HSE06 on r²SCAN geometries gives interstitial In in organosilicate glass (SiCOH) with a CH3/Si ratio of 2/3 (net charge 0, mean of per-cell minimum-energy sites) (remark: not checked against measurements; the glass is a bond-switching model) an E_sol (ref. free In atom) of 0.01 eV.